With DFT-r2SCAN, we obtain for hexagonal Ti₃ZnN (P6₃/mmc, no. 194) a D(EF) of 0.30 per eV per atom.